Computed values

Experiment gives Pd (fcc, Fm-3m) a mean surface energy of 2.1 J/m². Within LDA (VWN), a (111) slab of palladium (Pd) (17.9 Å thick) (remark: doubtful: it includes the strain energy of another functional's geometry) is found to have a specific surface energy of 1.88 J/m2.
Within DFT (PBEsol), a Fe₂AlB₂ MAB phase(100) slab (8.7 Å thick) is found to have a specific surface energy of 3.27 J/m2.
an ordered Ta₀.₅Nb₀.₅N(11-20) slab in No. 187 (4.4 Å thick) was studied in DFT (PBEsol), where its specific surface energy equals 2.81 J/m2.
Within DFT (PBEsol), a BaAu₂(11-20) slab in No. 191 (4.8 Å thick) is found to have a specific surface energy of 0.77 J/m2.
When Al (Fm-3m) is measured, the mean surface energy is 1.14 J/m² (in ultra high vacuum or helium). The (111) surface of Al in Fm-3m (16.3 Å film) was studied in DFT (PBE), where its specific surface energy equals 0.87 J/m2.
Within DFT (r2SCAN), a Ge₂BiSbTe₅(010) slab in No. 8 (9.1 Å thick) is found to have a specific surface energy of 0.20 J/m2.
Within DFT (LDA), a GaBO₂S(010) slab in No. 46 (18.0 Å thick) (remark: doubtful: it includes the strain energy of another functional's geometry) is found to have a specific surface energy of 0.63 J/m2.
Within DFT (LDA), a (100) slab of thorium oxyselenide (ThOSe) in No. 129 (4.0 Å thick) (remark: doubtful: it includes the strain energy of another functional's geometry) is found to have a specific surface energy of 0.79 J/m2.
A (110) slab of tetrataenite (NiFe) (3.5 Å thick) was studied in DFT (PBEsol), where its specific surface energy equals 2.68 J/m2.
a CoNiGe₂Si₂(11-20) slab in No. 160 (3.9 Å thick) was studied in DFT (PBE) (remark: doubtful: it includes the strain energy of another functional's geometry), where its specific surface energy equals 1.08 J/m2.
a Co₃Al(111) slab in No. 221 (4.1 Å thick) was studied in DFT (PBEsol), where its specific surface energy equals 2.01 J/m2.
The (110) surface of CoNiAl2 in P4/mmm (8.2 Å film) was studied in MEAM (force field), where its specific surface energy equals 1.50 J/m2.
Within PET-MAD-S 1.6 (machine-learned potential), a Ta₂W₂Mo(110) slab in No. 107 (9.1 Å thick) is found to have a specific surface energy of 3.05 J/m2.
a GaBNSb(11-20) slab in No. 160 (7.0 Å thick) was studied in DFT (PBEsol), where its specific surface energy equals 0.50 J/m2.
Within PET-MAD-S 1.6 (machine-learned potential), a Sc₂GaN₃(10-10) slab in No. 164 (5.4 Å thick) is found to have a specific surface energy of 2.25 J/m2.
The (100) surface of B11 TiAg in P4/nmm (7.2 Å film) was studied in PET-OMAD-S (machine-learned potential), where its specific surface energy equals 1.83 J/m2.
Within PET-OMat-S (machine-learned potential), a CoNiCu₂Al₆(11-20) slab in No. 156 (6.1 Å thick) is found to have a specific surface energy of 1.47 J/m2.
Within DFT (PBE), a hexagonal cesium cadmium bromide(10-10) slab (20.5 Å thick) is found to have a specific surface energy of 0.06 J/m2.
As measured, Nb (Im-3m) has a mean surface energy of 2.1 J/m² (high temperature, printed temperature unit doubtful). Within ADP (force field), a (110) slab of niobium (Nb) (11.5 Å thick) is found to have a specific surface energy of 1.60 J/m2.
Within DFT (PBE), an IrCoGeSi(100) slab in No. 4 (9.3 Å thick) is found to have a specific surface energy of 1.53 J/m2.
The (100) surface of LaTaO4 in I-4m2 (8.0 Å film) was studied in DFT (r2SCAN), where its specific surface energy equals 0.51 J/m2.
Experiment gives Cu (Fm-3m) a mean surface energy of 1.7 J/m² (solid-vapor). Within revPBE, a hcp copper(0001) slab (10.3 Å thick) is found to have a specific surface energy of 1.19 J/m2.
Within DFT (PBE), an ordered Al₀.₅Ga₀.₅P(11-20) slab in No. 156 (3.9 Å thick) is found to have a specific surface energy of 0.61 J/m2.
an In₃Al₂NAs₄(010) slab in No. 160 (6.0 Å thick) was studied in PBE+D4 (remark: doubtful: it includes the strain energy of another functional's geometry), where its specific surface energy equals 0.75 J/m2.